[r2SCAN meta-GGA] Al at the (10-12)[1-210] symmetric tilt grain boundary in hcp Ru, one solute atom per 0.69 nm² (remark: not checked against measurements): E_seg^FS (substitutional site in bulk Ru → most stable site on either fracture surface, negative = bound) = -1.17 eV